Crystal  Space group  System  Method  Result
Zr₅In₄ intermetallic  P6₃/mcm  wavelength: 1550, thickness: 10  PBEsol  least plasma energy over polarisations 1.88 eV; ratio of the second-greatest to the greatest of the three principal plasma energies 0.49; reflectance at 1550 nm 67 %; plasmonic quality −ε1/ε2 at 1550 nm 0.23; lightness L* 75; redness a* 3
Y₄Bi₃Te (yttrium bismuth telluride)  I4/mmm  wavelength: 555, thickness: 200  PBEsol  least plasma energy over polarisations 3.25 eV; ratio of the second-greatest to the greatest of the three principal plasma energies 1; reflectance at 555 nm 43 %; plasmonic quality −ε1/ε2 at 555 nm 0.00; lightness L* 71.5; redness a* -1
BaSr₈Ca₄ intermetallic  I4/m  wavelength: 633, thickness: 10  PBEsol  least plasma energy over polarisations 2.05 eV; ratio of the second-greatest to the greatest of the three principal plasma energies 0.93; reflectance at 633 nm 71 %; plasmonic quality −ε1/ε2 at 633 nm 1.41; lightness L* 85; redness a* 0.00
Zr₃Al₃C₅ (zirconium aluminum carbide)  P6₃/mmc  -  r²SCAN  least plasma energy over polarisations 0.53 eV; ratio of the second-greatest to the greatest of the three principal plasma energies 1; share of sunlight that a flat surface absorbs 59 %; transmittance of daylight through a film 200 nm thick 1 %; plasmonic quality −ε1/ε2 at 555 nm 0.00; reflectance at 555 nm 26 %
Pb₃Sb₈ (lead antimonide)  R-3m  wavelength: 633, thickness: 10  r²SCAN  least plasma energy over polarisations 1.81 eV; ratio of the second-greatest to the greatest of the three principal plasma energies 1; reflectance at 633 nm 83 %; plasmonic quality −ε1/ε2 at 633 nm 1.09; lightness L* 93; redness a* 0.00
MgHf₂N₃ (magnesium hafnium nitride)  Pnma  -  r²SCAN  least plasma energy over polarisations 4.27 eV; ratio of the second-greatest to the greatest of the three principal plasma energies 0.74; share of sunlight that a flat surface absorbs 45 %; transmittance of daylight through a film 10 nm thick 83 %; plasmonic quality −ε1/ε2 at 633 nm 0.89; reflectance at 633 nm 50 %
La₂ON  R-3m  wavelength: 633, thickness: 10  PBEsol  least plasma energy over polarisations 5.27 eV; ratio of the second-greatest to the greatest of the three principal plasma energies 1; width of the clear window above the lowest plasmon 0.45 eV; reflectance at 633 nm 39 %; plasmonic quality −ε1/ε2 at 633 nm 0.68; lightness L* 35
InHf3N2  P63/mmc  wavelength: 633, thickness: 10  r²SCAN  least plasma energy over polarisations 3.01 eV; ratio of the second-greatest to the greatest of the three principal plasma energies 1; reflectance at 633 nm 62 %; plasmonic quality −ε1/ε2 at 633 nm 0.10; lightness L* 82; redness a* -1